Computed values

* Si6GeCSn4 in C2: TPSS mean density of states in a window of roughly ±0.4 eV centred on EF 0.137 states/eV per atom
* cubic TiC: DFT (r2SCAN) mean density of states in a window of roughly ±0.4 eV centred on EF 0.139 states/eV per atom, highest Gamma-point phonon wavenumber of the calculated cell 656.1 cm^-1
* ZrTiGe in P4/nmm: TM mean density of states in a window of roughly ±0.4 eV centred on EF 0.849 states/eV per atom
* Fe8Sb3As in I4mm: DFT (r2SCAN) mean density of states in a window of roughly ±0.4 eV centred on EF 0.487 states/eV per atom, spin polarization ratio near the Fermi energy -27.31 %, highest Gamma-point phonon wavenumber of the calculated cell 290.9 cm^-1, maximum atom-resolved spin moment 2.943 Bohr magnetons, energy relative to the composition-weighted average of Fe2As and Fe2Sb in their P4/nmm forms 18.40 meV/atom
* In5N2PSbAs in Cm: N12 mean density of states in a window of roughly ±0.4 eV centred on EF 0.140 states/eV per atom
* Li2NaSe3S6 in Imm2: DFT (PBEsol) mean density of states in a window of roughly ±0.4 eV centred on EF 0.250 states/eV per atom, highest Gamma-point phonon wavenumber of the calculated cell 415.9 cm^-1
* ordered In2.5Ga0.5S4 in I-4, [110] axis strained by +2%, remaining dimensions unchanged: r²SCAN+D3(BJ)-ATM mean density of states in a window of roughly ±0.4 eV centred on EF 0.250 states/eV per atom, strain energy 2.523 meV/atom, uniaxial tensile stress (negative in compression) 1.673 GPa
* Ti6CN5 in R32: hybrid DFT (HSE06) mean density of states in a window of roughly ±0.4 eV centred on EF 0.302 states/eV per atom, spin polarization ratio near the Fermi energy 77.29 %, maximum atom-resolved spin moment 0.585 Bohr magnetons